Simulation summary

| Crystal | Space group | Functional | Result | measured |
|---|---|---|---|---|
| monoclinic NaAgBi<sub>2</sub>S<sub>4</sub> | #10 | HSE | theoretical least direct gap 2.03 eV | - |
| HfCo3 | Pm-3m | r²SCAN | largest atomic moment 1.21 μB; magnetisation 0.64 T; size of the spin polarisation at Fermi level 94 %; lead of parallel spins over the best other order 60 meV per magnetic atom | HfCo3 (C15, Fd-3m): saturation moment per atom = 0.09 μB |